Ti3WMo2B4 in No. 38 / phonons alone in r2SCAN, at 300 K / r2SCAN electron mean free path at 300 K 16.9 nm